DFT results

ScNiCu2 (I-4m2); r2SCAN; volume-normalised absorption cross-section of a small spherical particle in water over 400–700 nm: 13 μm²/μm³; volume-normalised absorption cross-section of a small spherical particle in water over 700–1350 nm: 4.4 μm²/μm³